Task: estimate the r2SCAN+rVV10 result for orthorhombic NiSi(001) with a tetragonal Mo5Si3(100) overlayer.
Answer: work of interfacial separation 4.11 J m⁻², shortest interfacial contact distance 2.42 Å and CPD -0.171 eV

Task: estimate the r2SCAN+rVV10 result for Im-3m Na(110) on Pnma YCuS2(100) (remark: this method failed a lab check: work of separation).
Answer: work of interfacial separation 0.570 J m⁻²

Task: estimate the r2SCAN+rVV10 result for cubic GaP(110) with an orthorhombic YF3(010) overlayer.
Answer: work of interfacial separation 0.295 J m⁻², shortest interfacial contact distance 1.91 Å and interfacial dipole energy -0.168 eV

Q: What does r2SCAN+rVV10 give for orthorhombic ThS2(001) with a tetragonal TiAl(101) overlayer, lattice match 2 (remark: this method failed a lab check: work of separation)?
A: The work of interfacial separation is 1.71 J m⁻².

Q: What does r2SCAN+rVV10 give for tetragonal MnF2(100) with a fluorite CaF2(111) overlayer?
A: The work of interfacial separation is 0.764 J m⁻², the shortest interfacial contact distance is 2.04 Å and the interfacial dipole energy is -0.820 eV.

Q: What does r2SCAN+rVV10 give for tetragonal CuGaS2(110) with an orthorhombic ScAlO3(001) overlayer?
A: The work of interfacial separation is 1.36 J m⁻², the shortest interfacial contact distance is 1.87 Å and the interfacial dipole energy is -0.681 eV.

Task: estimate the r2SCAN+rVV10 result for tetragonal CuInSe2(110) with an orthorhombic MoO3(100) overlayer.
Answer: work of interfacial separation 0.401 J m⁻², shortest interfacial contact distance 1.96 Å and interfacial dipole energy 1.34 eV

Task: estimate the r2SCAN+rVV10 result for tetragonal ZrAl3(001) with a cubic BaMoO3(100) overlayer.
Answer: work of interfacial separation 2.96 J m⁻², shortest interfacial contact distance 2.06 Å and CPD -1.05 eV

Q: What does r2SCAN+rVV10 give for P-3m1 SnS2(0001) on Fm-3m PbS(111)?
A: The work of interfacial separation is 0.221 J m⁻², the shortest interfacial contact distance is 3.20 Å and the interfacial dipole energy is 1.09 eV.

Q: What does r2SCAN+rVV10 give for orthorhombic Y3TaO7(110) with a rhombohedral Sb2Te3(0001) overlayer?
A: The work of interfacial separation is 0.392 J m⁻², the shortest interfacial contact distance is 2.74 Å and the interfacial dipole energy is -0.124 eV.

Task: estimate the r2SCAN+rVV10 result for fcc Au(110) with a cubic YB6(110) overlayer, lattice match 2.
Answer: work of interfacial separation 2.81 J m⁻², shortest interfacial contact distance 2.30 Å and CPD -1.36 eV

Task: estimate the r2SCAN+rVV10 result for cubic BaSnO3(110) with an orthorhombic LiB3O5(100) overlayer.
Answer: work of interfacial separation 1.57 J m⁻², shortest interfacial contact distance 1.38 Å and interfacial dipole energy 1.28 eV

Q: What does r2SCAN+rVV10 give for Pbam Ca2SnO4(101) on Fm-3m Rb2O(110)?
A: The work of interfacial separation is 1.09 J m⁻², the shortest interfacial contact distance is 2.19 Å and the interfacial dipole energy is 1.14 eV.

Q: What does r2SCAN+rVV10 give for orthorhombic P(010) with a cubic BaS(100) overlayer?
A: The work of interfacial separation is 0.518 J m⁻², the shortest interfacial contact distance is 3.30 Å and the interfacial dipole energy is -0.699 eV.

Q: What does r2SCAN+rVV10 give for cubic SrTe(100) with a bcc Mo(100) overlayer (remark: this method failed a lab check: work of separation)?
A: The work of interfacial separation is 1.32 J m⁻².

Q: What does r2SCAN+rVV10 give for P63/mmc LaSeF(10-10) on C2/m Ga2O3(100)?
A: The work of interfacial separation is 0.514 J m⁻², the shortest interfacial contact distance is 1.93 Å and the interfacial dipole energy is -0.0645 eV.

Task: estimate the r2SCAN+rVV10 result for cubic BAs(110) with a perovskite Ti3AlC(110) overlayer (remark: this method failed a lab check: work of separation).
Answer: work of interfacial separation 3.46 J m⁻²

Q: What does r2SCAN+rVV10 give for P4/mmm MnAl(201) on I4/mcm TiSb2(110)?
A: The work of interfacial separation is 2.40 J m⁻², the shortest interfacial contact distance is 2.47 Å and the CPD is -0.491 eV.

Task: estimate the r2SCAN+rVV10 result for HfO2(001) (Pbca) with a tetragonal NaMgAs(001) overlayer.
Answer: work of interfacial separation 0.634 J m⁻², shortest interfacial contact distance 2.18 Å and interfacial dipole energy -1.09 eV

Task: estimate the r2SCAN+rVV10 result for Fd-3m Si(100) on P42/nmc HfO2(100), fit 2.
Answer: work of interfacial separation 1.57 J m⁻², shortest interfacial contact distance 1.66 Å and interfacial dipole energy 1.91 eV

Task: estimate the r2SCAN+rVV10 result for cubic BaMoO3(100) with a fcc Al(100) overlayer.
Answer: work of interfacial separation 2.48 J m⁻², shortest interfacial contact distance 1.95 Å and CPD 1.12 eV

Task: estimate the r2SCAN+rVV10 result for orthorhombic PdSe2(001) with a tetragonal V3B2(100) overlayer (remark: this method failed a lab check: work of separation).
Answer: work of interfacial separation 3.58 J m⁻²

Task: estimate the r2SCAN+rVV10 result for Pm-3m Ca3SnO(100) on Fm-3m LuN(100).
Answer: work of interfacial separation 1.17 J m⁻², shortest interfacial contact distance 2.19 Å and interfacial dipole energy -0.647 eV

Task: estimate the r2SCAN+rVV10 result for I-42d CuAlSe2(101) on Pm-3m BaSnO3(110).
Answer: work of interfacial separation 1.30 J m⁻², shortest interfacial contact distance 1.74 Å and interfacial dipole energy 1.07 eV